Calculated properties

Within DFT-HSE06, the (001) surface of Sc2GaSn3 (I41/amd) (22.6 Å film) (remark: doubtful: it includes the strain energy of another functional's geometry) is found to have a surface formation energy of 0.94 J m⁻². A (100) slab of tetragonal CsNaTe (P4/nmm) (13.1 Å thick layer) was studied in DFT-HSE06, where its surface formation energy equals 0.27 J m⁻². Within DFT-r2SCAN, a (111) slab of vacancy-ordered double perovskite Rb2HfCl6 (5.8 Å thick layer) is found to have a surface formation energy of 0.08 J m⁻². A (10-11) slab of AlB2-type MgB2 (8.5 Å thick layer) was studied in DFT-PBEsol, where its surface formation energy equals 2.02 J m⁻². Within DFT-PBEsol, a (110) slab of cubic KBaHgSb (F-43m) (14.4 Å thick layer) is found to have a surface formation energy of 0.38 J m⁻². Within DFT-r2SCAN, the (100) surface of HfNi2Si2 (P4/nmm) (3.7 Å film) is found to have a surface formation energy of 2.03 J m⁻². A (010) slab of orthorhombic FrHPo (Amm2) (12.5 Å thick layer) was studied in SCAN (remark: doubtful: it includes the strain energy of another functional's geometry), where its surface formation energy equals 0.17 J m⁻². A (010) slab of monoclinic Ru3Co2Ni2 (Cm) (5.1 Å thick layer) was studied in BEEF-vdW (remark: doubtful: it includes the strain energy of another functional's geometry), where its surface formation energy equals 2.55 J m⁻².